Task: estimate the RPBE//rev-vdW-DF2 result for the reaction HfCp2Cl2(g) + 15/8 SiH3Cl(g) → HfSi(s) + 13/8 CpH(g) + 7/8 SiCl2(g) + 15/16 C2H4(g) + 17/8 HCl(g) (remark: this method missed its lab check, putting depositions too far uphill).
Answer: electronic energy change of the reaction, ΔE 4.01 eV, ΔrG at 200 °C, pi = 1 bar for every gas 2.10 eV, ΔrG at 300 °C, pi = 1 bar for every gas 1.70 eV and ΔrG at 400 °C, pi = 1 bar for every gas 1.30 eV